Calculations on Ba3AgGa (C2/m) with DFT (r2SCAN) yield a Ga 4p orbital occupancy per atom of 2.9 and an occupied Ga 4p band centre relative to EF of -1.67 eV.
With r²SCAN+U, we obtain for Cs2NaTi3F12 (R-3m) a Cs 5p orbital occupancy per atom of 6.0, an occupied Cs 5p band centre relative to the VBM of -8.83 eV, a Ti 3d orbital occupancy per atom of 2.0, an occupied Ti 3d band centre relative to the VBM of -3.76 eV, a F 2p orbital occupancy per atom of 5.6 and an occupied F 2p band centre relative to the VBM of -5.77 eV.
Calculations on LaCo2In5 (Immm) with DFT (r2SCAN) yield an In 5s orbital occupancy per atom of 1.1, an occupied In 5s band centre relative to EF of -5.78 eV, an In 5p orbital occupancy per atom of 2.1 and an occupied In 5p band centre relative to EF of -3.29 eV.
With r²SCAN+rVV10, we obtain for NH4VO3 (Pbcm) a N 2p orbital occupancy per atom of 4.2, an occupied N 2p band centre relative to the VBM of -6.77 eV, a H 1s orbital occupancy per atom of 0.4, an occupied H 1s band centre relative to the VBM of -6.79 eV, a V 3d orbital occupancy per atom of 3.0 and an occupied V 3d band centre relative to the VBM of -2.79 eV.